Calculations on a substitutional titanium impurity at the hafnium site (Ti_Hf) in monoclinic HfO2 (#14) (spin-polarized, total moment 1 μB at charge state +1 and 0 μB at charge state 0) with HISS (remark: from an extrapolated curve; such values missed their lab check) yield an E_rel (q = +1, from the q = 0 geometry) of 1.42 eV and a S (q = +1, from the q = 0 geometry) of 38.
With HISS, we obtain for zirconium in an interstitial position (Zr_i) in Si (spin-polarized, total moment 3 μB at charge state +1 and 2 μB at charge state 0) (remark: the spin is unsure; such values missed their lab check) an E_rel (q = +1, from the q = 0 geometry) of 0.07 eV, a S (q = +1, from the q = 0 geometry) of 2.3, an effective harmonic phonon energy of the q = +1 potential energy curve in the +1/0 configuration coordinate diagram of 29 meV, an E_rel (q = 0, from the q = +1 geometry) of 0.06 eV, a S (q = 0, from the q = +1 geometry) of 2.1 and an effective harmonic phonon energy of the q = 0 potential energy curve in the +1/0 configuration coordinate diagram of 29 meV.